According to r2SCAN+rVV10, the reaction O-Ge(OEt)3* + Se(SiMe3)2 → O-Ge(OEt)2(Se(SiMe3))* + SiMe3(OEt) (ligand swap with a co-reactant; following O-H* + Ge(OEt)4 → O-Ge(OEt)3* + EtOH; the grafted Ge is bonded to one O of the surface) on α-cristobalite SiO2(101) with 4.9 single silanols per nm² (1.63 nm² cell) has a Ge–Se interatomic distance for the new bond in the product structure of 2.30 angstrom.